scheelite-type yttrium orthovanadate by WC (remark: doubtful: it includes the strain energy of another functional's geometry) → energy difference ΔE with respect to the I41/amd phase 22.14 meV per atom